{"formula": "InAsTe3", "sg": "R3m, #160", "xc": "r2SCAN+rVV10", "V/N [A^3/atom]": 30}
{"formula": "LiCa3SbO6", "sg": "R-3c", "xc": "r2SCAN", "formation enthalpy [eV per atom]": -2.7}